DFT results

compound & symmetry & case & theory & remark & result \\
\hline
Ir & Fm-3m & He trapped at a vacancy, He next to 12 Ir & r²SCAN+rVV10 on rescaled r²SCAN geometries & not checked against measurements & ZPE-uncorrected E$_{bind}$(He_i–vacancy) with attraction taken as positive 5.18 eV; He–vacancy binding energy (relative to interstitial He, positive for attraction, with r2SCAN ZPE correction) 5.19 eV \\
AsGeSe & No. 52 & iron interstitial (Fe$_\text{i}$) & HSE & a lower state may be missing; less sure for a partly filled d or f shell; this method missed its lab check & (+2/+1) thermodynamic transition level above the valence band edge 1.08 eV; (+2/+1) thermodynamic transition level below the conduction band edge 1.23 eV; (+1/0) thermodynamic transition level above the valence band edge 2.04 eV; (+1/0) thermodynamic transition level below the conduction band edge 0.27 eV \\